DFT results

Formula	Symmetry	Case	Functional	Remark	Specific surface energy [J/m²]
BaPt₃	#166	(101̄0) slab, 7.9 Å film	r2SCAN+SOC	doubtful: it includes the strain energy of another functional's geometry	1.55
CaMgPt₂Al	#119	(100) slab, 12.3 Å film	r2SCAN	-	1.14
Sc₂Ru₃Al	#65	(010) slab, 13.1 Å film	PBEsol	-	2.05
Ta₃W	#166	(0001) slab, 5.6 Å film	PET-MAD-S 1.6 (machine-learned potential)	-	3.24
Ca₂N₂I	#15	(010) slab, 4.1 Å film	PET-OMat-S (machine-learned potential)	-	0.50
Hf₂CN	#129	(100) slab, 8.0 Å film	PET-OMAD-S (machine-learned potential)	-	3.32
AuCu	#221	(110) slab, 10.8 Å film	r2SCAN	-	1.15
Mn3Fe	I4/mmm	(100) surface, 3.5 Å film	PBEsol	doubtful	3.37